{"compound": "tetragonal Ag1 H1 Se1 Sr1", "space_group": "P4/nmm", "method": "GGA-PBEsol", "remark": "doubtful", "hole eff. mass (directional harmonic avg.) [m₀]": 0.618}
{"compound": "triclinic Br7 Cl1 Ta1 Y1", "space_group": "P1", "method": "DFT-LDA", "remark": "doubtful: the cell may not be fully relaxed", "hole eff. mass (directional harmonic avg.) [m₀]": 1.130}
{"compound": "orthorhombic Br1 Cs1 I5 Rb1 Sn1", "space_group": "Imm2", "method": "LAK", "remark": "doubtful", "hole eff. mass (directional harmonic avg.) [m₀]": 0.885}
{"compound": "GeBi4Te7", "space_group": "P-3m1", "method": "GGA-PBE", "hole eff. mass (directional harmonic avg.) [m₀]": 0.082}
{"compound": "rhombohedral MgCdTe2 (magnesium cadmium telluride)", "space_group": "R3m", "system": "+1.5% biaxial strain in the (0001) plane", "method": "DFT-LDA", "hole eff. mass (directional harmonic avg.) [m₀]": 0.273, "energy relative to the unstrained structure [meV/atom]": 3.197, "average in-plane stress (σxx + σyy)/2 (tensile > 0) [GPa]": 1.082}
{"compound": "orthorhombic In2AlGaO6 (indium aluminum gallium oxide)", "space_group": "Imm2", "method": "GGA-PBEsol", "remark": "doubtful", "hole eff. mass (directional harmonic avg.) [m₀]": 2.299}
{"compound": "tetragonal Ba3ZrHf2O9 (barium zirconium hafnium oxide)", "space_group": "P4/mmm", "method": "GGA-PBE", "remark": "doubtful", "hole eff. mass (directional harmonic avg.) [m₀]": 1.186}
{"compound": "monoclinic Mg1 O7 Si2 Sn1", "space_group": "C2", "system": "+1.12% shear strain between [001] and [010]", "method": "GGA-PBE", "remark": "doubtful", "hole eff. mass (directional harmonic avg.) [m₀]": 2.401}